Task: estimate the r2SCAN result for CaLaPt2 (space group Amm2).
Answer: density ρ 9.83 g/cc, decomposition energy ΔEd (compound minus competing phases) -26 meV/atom, cohesive energy Ec 5.49 eV per atom and density of states at the Fermi level 0.48 per eV per atom

Q: What does r2SCAN give for Na2SnSe3 (space group P21/c)?
A: The density ρ is 3.93 g/cc, the decomposition energy ΔEd (compound minus competing phases) is 13 meV/atom and the cohesive energy Ec is 3.10 eV per atom.
As measured, Na2SnSe3 (orthorhombic) has a density of 3.86 g/cm³ (single crystal, calculated from X-ray cell).

Q: What does r2SCAN give for Nd3Ni2Sn7 (space group Cmmm)?
A: The density ρ is 7.95 g/cc, the decomposition energy ΔEd (compound minus competing phases) is 19 meV/atom and the density of states at the Fermi level is 0.29 per eV per atom.

Q: What does r2SCAN give for LaAuO (space group P4/nmm)?
A: The density ρ is 9.42 g/cc, the decomposition energy ΔEd (compound minus competing phases) is -14 meV/atom and the cohesive energy Ec is 5.80 eV per atom.

Q: What does r2SCAN+rVV10 give for AgIn16Nb15O48 (space group P1)?
A: The density ρ is 5.35 g/cc, the decomposition energy ΔEd (compound minus competing phases) is 124 meV/atom, the cohesive energy Ec is 5.80 eV per atom and the density of states at the Fermi level is 0.07 per eV per atom.

Q: What does r2SCAN+rVV10 give for Pb3GeO5 (space group P21)?
A: The density ρ is 8.63 g/cc, the decomposition energy ΔEd (compound minus competing phases) is -6 meV/atom and the cohesive energy Ec is 4.58 eV per atom.

Q: What does r2SCAN give for Ti2NbGe2 (space group P4/mbm)?
A: The density ρ is 6.86 g/cc, the decomposition energy ΔEd (compound minus competing phases) is 19 meV/atom, the cohesive energy Ec is 5.38 eV per atom and the density of states at the Fermi level is 0.47 per eV per atom.

Task: estimate the r2SCAN+rVV10 result for AgBiTe (space group C2/m).
Answer: density ρ 8.31 g/cc, decomposition energy ΔEd (compound minus competing phases) 101 meV/atom, cohesive energy Ec 2.79 eV per atom and density of states at the Fermi level 0.19 per eV per atom

Task: estimate the r2SCAN result for Hf2Mo2C3 (space group R-3m).
Answer: density ρ 11.17 g/cc, decomposition energy ΔEd (compound minus competing phases) 69 meV/atom, cohesive energy Ec 7.30 eV per atom and density of states at the Fermi level 0.41 per eV per atom

Task: estimate the r2SCAN result for LiNiCoS4 (space group Imma) (no spin).
Answer: density ρ 3.77 g/cc and cohesive energy Ec 3.91 eV per atom

Task: estimate the r2SCAN+rVV10 result for half-Heusler TiRhSb (spin polarization neglected).
Answer: density ρ 8.03 g/cc and cohesive energy Ec 5.45 eV per atom

Q: What does r2SCAN give for Fe3Si (space group Fm-3m)?
A: The density ρ is 7.31 g/cc, the decomposition energy ΔEd (compound minus competing phases) is 15 meV/atom, the cohesive energy Ec is 4.87 eV per atom and the density of states at the Fermi level is 0.69 per eV per atom.
When it is measured, the density is 7.24 g/cm³ (X-ray).

Task: estimate the r2SCAN result for PrNiIn (space group P-62m).
Answer: density ρ 8.01 g/cc, decomposition energy ΔEd (compound minus competing phases) 7 meV/atom and density of states at the Fermi level 0.96 per eV per atom

Q: What does r2SCAN+rVV10 give for Ba2Ca2Zn (space group I4/mmm)?
A: The density ρ is 3.26 g/cc, the decomposition energy ΔEd (compound minus competing phases) is 24 meV/atom, the cohesive energy Ec is 2.19 eV per atom and the density of states at the Fermi level is 0.83 per eV per atom.

Task: estimate the r2SCAN result for C49 hafnium disilicide.
Answer: density ρ 8.03 g/cc, decomposition energy ΔEd (compound minus competing phases) 10 meV/atom, cohesive energy Ec 5.79 eV per atom and density of states at the Fermi level 0.21 per eV per atom
In experiments on HfSi2 (Cmcm), the density is 8.03 g/cm³ (C49).

Q: What does vdW-DF-cx give for lanthanum tritelluride (LaTe3) (space group Cmcm)?
A: The density ρ is 6.90 g/cc, the decomposition energy ΔEd (compound minus competing phases) is -10 meV/atom and the density of states at the Fermi level is 0.25 per eV per atom.
When it is measured, the density is 6.88 g/cm³ (orthorhombic (pseudotetragonal)).